Calculated properties

Measurements on Cu3Sn (orthorhombic Cu3Ti type, Pmmn) find a density of 8.9 g/cm³. With r2SCAN, we obtain for Cu<sub>3</sub>Sn (P6<sub>3</sub>/mmc) a density of 9.117 g/cm³, a mean distance to the nearest neighbour of 2.613 Å, a lattice constant a of 5.529 Å, a lattice constant c of 4.257 Å and a mean distance from Cu to its 12 nearest neighbours of 2.703 Å.
With r2SCAN, we obtain for ordered Zr<sub>0.5</sub>Ti<sub>0.5</sub>Si<sub>2</sub> (Amm2) (superlattice, 1/1 stacking) a density of 4.492 g/cm³, a mean distance to the nearest neighbour of 2.530 Å, a lattice constant a of 3.613 Å, a lattice constant b of 3.605 Å, a lattice constant c of 14.27 Å and a mean distance from Ti to its 10 nearest neighbours of 2.678 Å.